Simulation summary

With r2SCAN, we obtain for the (0 4 1) surface plane of InNi2Tb2 in Cmmm, No. 65 (without spin polarization) a surface formation energy of 1.2 J m-2.

With r²SCAN+rVV10, we obtain for the (10-12) surface of V2GaN in P63/mmc a surface formation energy of 2.1 J m-2.